r2SCAN+rVV10//rev-vdW-DF2 run on CH3OH(a) → CH2OH(a) + H(a) on the Rh(111) surface with a preadsorbed oxygen density of 11.9 atoms/nm², cell cross-section 1.01 nm^2 (remark: the same calculation in rev-vdW-DF2 missed its lab check on clean surfaces' barriers; the barrier may be too high, as the path starts above the reactants' lowest state; any barrier to entering the layer is left out; the slab's lower magnetic state isn't used) finished: energy of the activated complex relative to the reactant in the gas phase = 0.06 eV
rev-vdW-DF2 run on reaction MoH2Cp2* → MoH2(cyclo[CCHCHCHCH])(Cp)* + H* on Mo(321) precovered with 10.8 H per nm², cell cross-section 1.67 nm^2 (remark: this method missed its lab check on clean surfaces' barriers) finished: energy of the activated complex relative to the reactant in the gas phase = -2.77 eV, change in transition-state energy from the clean surface, with both energies relative to the gas = 1.40 eV
RPBE//rev-vdW-DF2 run on reaction Ru(acac)2(CO)2* → Ru(acac)2(CO)* + CO* on Ru(10-15) predosed with 5.9 O per nm², 1.69 nm² cell, acac: acetylacetonate (remark: the layer rearranges into a higher form than its reference, and a lower one may exist; the search may have missed a lower arrangement of the layer; any barrier to entering the layer is left out; the top lies below the separated reactants or products) finished: energy of the activated complex relative to the reactant in the gas phase = 1.65 eV